Calculated properties

## Zr2ZnN (P63/mmc), neutral Zn vacancy (V_Zn), supercell size: 32 atoms
r2SCAN+SOC results
mean density of states in a window of roughly ±0.4 eV centred on EF: 0.503 states/eV per atom

## ZrInSb2 (Amm2), neutral In-on-Zr antisite, 24-atom cell
HSE06 results
mean density of states in a window of roughly ±0.4 eV centred on EF: 0.365 states/eV per atom

## Ba2LaTaO6 (R-3), Y substituting for Ta, 1 in 4
r²SCAN results
total magnetic moment per cell: 2 Bohr magnetons
maximum spin magnetic moment on a single atom: 0.257 Bohr magnetons

## Ca8PN4 (001) (F-43m), 10.5 Å slab
PBEsol results
E_surf: 0.48 J m-2

## HfNbSnS6 (P312), 2D sheet, 1-layer slab
HSE06+D3(BJ) results
computed E_gap: 0.00 eV

## InAlPSb (11-20) (P3m1), 8.5 Å slab
WC results
EA: 3.90 eV

## GaAlAsSb (Cm)
LDA results
remark: doubtful: it includes the strain energy of another functional's geometry
enthalpy of formation: -0.01 eV atom⁻¹

## Ga6PAs4Sb (Pm), neutral Sb-on-As antisite defect (Sb_As) (site 4 of 4), 24-site supercell, all Δμ = 0 relative to the elemental phases
r²SCAN results
E_f: 0.80 eV

## Ca2CdSbBi (Cmc21), (100) surface, 4.7 Å film
HSE06 results
computed Eg (direct): 1.179 eV

## Ga6Al2P2SiSb5 (Amm2), far pair
r²SCAN results
minimum distance between the two silicon atoms: 7.260 angstrom

## Ag3Ga2AlSe6 (I-4), Hg-for-Ga substitution (Hg_Ga) (site 2 of 3), on 1 of 4 sublattice sites
PBEsol results
computed largest gap near EF: 0.397 eV
computed electronic gap between occupied and empty levels: 0.000 eV

## CoNi3Cu4 (P-4m2), Mn-for-Co substitution (Mn_Co), on 1 of 4 sublattice sites
BEEF-vdW results
remark: doubtful: it includes the strain energy of another functional's geometry
energy of substitution: -0.67 eV